First-principles data

aqueous cleavage of the Ga-O bond of Ga(OH)2(H2O)-OZn(OH)(H2O)2 (a cluster model of an oxide of In, Ga, Zn or Sn, such as IGZO or ITO) by H2O2 (keeping its O-O bond), 3 further explicit waters, etchant at 1 mol/L, a path on which the metal first binds the new group | ωB97M-V/SMD//B3LYP-D4 (remark: this method missed its lab check; includes the metal's uptake of water; the metal may hold too few waters; forms with a further bridge, which can be much lower, were left out) | reactant-complex free energy at 25 °C, referenced to the free reactants -10.1 kJ/mol | free energy of TS1 (Ga–O formation with H transfer) relative to the isolated reactants at 25 °C 4.5 kJ/mol | free energy at 25 °C of the intermediate with the bond unbroken and a new non-aqua ligand on the metal centre, relative to the isolated reactants 0.9 kJ/mol | ΔG_TS2 relative to the free reactants (Ga-O breaking, T = 25 °C) 26.2 kJ/mol
alpha-TeO2 in #92, interstitial Ag atom | DD-RSH-CAM (remark: a lower state may be missing; less sure for a partly filled d or f shell; a charge may not be stable; the carriers may be the host's own; the host's gap may be too wide; this method missed its lab check) | transition level ε(3+/2+) measured from the VBM 0.13 eV | transition level ε(3+/2+) measured down from the CBM 4.84 eV
Ni(111) (clean surface), ordered monolayer of the phosphonic acid C12H11O3P (R-PO(OH)2 → RPO3H* + ½ H2, R = biphenyl-4-yl), 3.85 molecules per nm², 2 per cell | optB88-vdW on rev-vdW-DF2 geometries (remark: not checked against measurements; noisy by about 0.05 eV) | bare-surface work function Φ_0 5.39 eV
HfO2 in the tetragonal P42/nmc phase with 3.12% magnesium and 6.25% niobium substitution on the cation sublattice, stress-free, one quasi-random Hf29Nb2MgO64 cell | HSE06 on r2SCAN+rVV10 geometries (remark: not checked against measurements) | highest occupied electronic level measured from that of the polar Pca2_1 structure, with energies lined up at the anions -0.19 eV | lowest unoccupied level relative to that of the polar Pca21 phase, aligned at the anions 0.16 eV